DFT results

| formula | space group | system | functional | remark | maximum displacement of a host atom from its unrelaxed position [Å] |
|---|---|---|---|---|---|
| triclinic Cr3KO8 | P-1 | neutral point defect O_i, 36-atom cell | DFT-HSE06 | - | 0.606 |
| monoclinic S6SnTaTi | Cm | neutral point defect S_i, 27-atom cell | r2SCAN+D3(BJ) | - | 0.752 |
| rhombohedral Al2N3Ti5 | R-3m | neutral point defect Ti_i, 40-atom cell | DFT-r2SCAN | - | 1.715 |
| trigonal IO6PbSc | P312 | neutral point defect Sc_i, 27-atom cell | DFT-r2SCAN | - | 0.462 |
| tetragonal Ca2LiNTe | P4/mmm | neutral point defect Cu_i, 30-atom cell | DFT-r2SCAN | - | 1.127 |
| monoclinic AgCu6Ni | Pm | neutral point defect B_i, 32-atom cell | DFT-r2SCAN | - | 0.350 |
| monoclinic GeNi5Pt3Si3 | Pm | neutral point defect Va_Pt (14-fold site), 24-atom cell | DFT-r2SCAN | - | 0.159 |
| rhombohedral Al3PtTa2 | R-3m | neutral point defect N_i, 24-atom cell | DFT-r2SCAN | - | 0.242 |
| monoclinic Hf5Te8 | C2/m | neutral point defect B_i, 26-atom cell | DFT-r2SCAN | - | 0.328 |
| tetragonal Pt3RuY4 | P4/mmm | neutral point defect Va_Pt (site 2 of 2), 32-atom cell | DFT-r2SCAN | doubtful: the cell, or its vacuum, may be too small for this result | 0.162 |
| hexagonal Ir3LaZn2 | P6/mmm | neutral point defect B_i, 36-atom cell | DFT-r2SCAN | - | 0.559 |
| monoclinic Pd4Sc5Si6 | C2/m | neutral point defect O_i, 30-atom cell | DFT-r2SCAN | - | 0.289 |